First-principles data

r2SCAN run on trigonal erbium(III) hydride [No. 165] (remark: has imaginary modes) finished: most negative phonon frequency = -279 cm-1